Computed values

- F₂LuNPSb in Pm, 2/2 SL: PET-MAD-S 1.6 (machine-learned potential) ΔH_f -1.75 eV/atom
- CNTaV in Pmn2₁, 1/1 SL: PBE mean density of states in a window of roughly ±0.4 eV centred on E_F 0.605 states/eV per atom
- MoSTe, sheet, two layers, parallel, Te over Mo: r2SCAN+rVV10 (remark: doubtful) E_vac − E_F 6.02 eV
- SrCaH4 in P4/nmm, 2 + 2 superlattice: PBE+D3(BJ) mean atomic volume 14.5 Å³ per atom
- AlGaN₄Sc₂ in P3m1, 3/3 SL: PBEsol ΔH_f -1.34 eV/atom
- InS (indium(II) sulfide), atomically thin sheet, bilayer, parallel stacking, S over In: vdW-DF-cx electron affinity 4.56 eV
- AlInO₃, atomically thin sheet, two monolayers stacked with a 180° twist, oxygen above oxygen: PBE+D3(BJ) interlayer binding energy E_b of the two sheets 0.244 J/m²
- In₂SSe, atomically thin sheet, bilayer, 0° twist, Se at the hollow site: HSE06@PBE computed E_g^dir 1.906 eV